Simulation summary

LDA against the same structure relaxed again run on monoclinic nickel diphosphide in C2/c, compare: structure finished: LDA energy relative to the lower-energy structure reported for its trial = 67 meV/atom
r²SCAN+rVV10, harmonic run on Mg2Sn5Te8 in P-3m1 finished: r2SCAN wavenumber of the lowest Γ-point optical phonon (negative when imaginary) = 14 cm^-1, highest zone-centre mode frequency from r²SCAN, neglecting LO–TO splitting = 294 cm^-1, lowest r2SCAN phonon frequency at zone-boundary points q = G/2 (negative if imaginary) = -9 cm^-1, r²SCAN maximum phonon frequency ω_max = 300 cm^-1
r²SCAN+rVV10 run on Heusler Fe2SnTi (1 1 0) finished: surface energy = 1.91 J/m²
G0W0 with spin-orbit coupling run on spinel cadmium aluminum sulfide finished: computed band gap = 4.09 eV; vs experiment: CdAl2S4 (tetragonal, I-4): band gap 4.2 eV (approximate)
derived from the study of a defect (r²SCAN, against HSE06's band edges), and from the study of self-trapping (r²SCAN, with the carrier's self-interaction removed) run on O12Si5Ti in C2 finished: energy to replace an electron hole with H⁺ = -1.74 eV
r2SCAN run on Ba5F36GeK6Li5TlZn6 in Cm finished: volume = 13.5 Å^3/atom
r2SCAN run on Sc2Mn3Al9 in Cmcm finished: maximum atomic magnetic moment μ_max = 2.90 μB, saturation magnetic polarisation Js = 0.40 T, absolute spin polarisation at the Fermi level = 77 %, energy gain of the FM state over the most stable alternative spin configuration = 41 meV per magnetic atom
r²SCAN+rVV10 run on Al2As4CdGe in I-42m finished: volume = 23.7 Å^3/atom
r²SCAN+rVV10 run on Al6O48SeSi16Tc in P1 finished: formation energy per atom = -2.75 eV/atom
r2SCAN run on Ba3Ge4S in I4/mcm finished: mass density = 5.02 g cm⁻³, E_compound − E_competing phases = -30 meV/atom, E_coh per atom = 4.18 eV/atom
r²SCAN+rVV10 run on CuNiPtTe3 (0 0 1) in C2/m, without spin polarization finished: electron work function = 4.67 eV
r2SCAN run on H3La3N4 in P2 finished: mass density = 5.29 g cm⁻³, E_coh per atom = 4.87 eV/atom
r²SCAN0 run on F48In7PbSc7Zr in P1 finished: volume = 16.0 Å^3/atom
r2SCAN run on As7Ni7RhSSe8 in P1 finished: formation energy per atom = -0.34 eV/atom
HSE06 run on Hg2CdSe2S in Cmc21 finished: computed band gap = 0.62 eV
r²SCAN with spin-orbit coupling run on GeTe2 in I-42d finished: r2SCAN spin splitting at the valence band maximum = 42 meV, linear spin-splitting coefficient at the valence band maximum (r2SCAN) = 0.64 eV Å, Rashba character of the spin texture around the valence band maximum in r²SCAN = 0.00 %, fraction of the valence-band-edge spin texture along a single axis (r2SCAN) = 50 %, overall single-axis fraction of the VBM spin texture (r2SCAN) = 50 %